Calculated properties

Al on Ge's site next to N on Ge's site in diamond-cubic Ge [Fd-3m] (at the measured lattice, charge -1, spin 1/2, about Cs symmetry, nucleus: Ge with 4 Ge at 2.45 Å, 4.05 Å from the atom with the most spin, mean of 2 alike) was studied in HSE06 (remark: this charge is never the stable one; the isotropic part lacks core polarization), where its isotropic component of the germanium-73 hyperfine tensor equals -15.2 MHz and its b(⁷³Ge) (hyperfine tensor with A∥ = a + 2b) equals -1.91 MHz.